crystal	case	theory	HSE06 absorption coefficient at 193 nm [per μm]	electronic dielectric constant ε∞ (HSE06, IPA)	HSE06 Abbe number
CrVO4-type titanium(III) orthophosphate	wavelength: 193	HSE06 with independent particles	27.99	3.20	37.2